r2SCAN+rVV10 gives K₂LaYTe₄ (P2/m, no. 10) a 5s-projected electron count per Te site in the occupied bands of 1.7, a centroid of the occupied Te 5s PDOS (E_VBM = 0) of -9.86 eV, a 5p-projected electron count per Te site in the occupied bands of 4.8 and a centroid of the occupied Te 5p PDOS (E_VBM = 0) of -1.45 eV. r²SCAN gives Pd15AgBi4 (P4/mmm) a ΔHf of -0.21 eV atom⁻¹.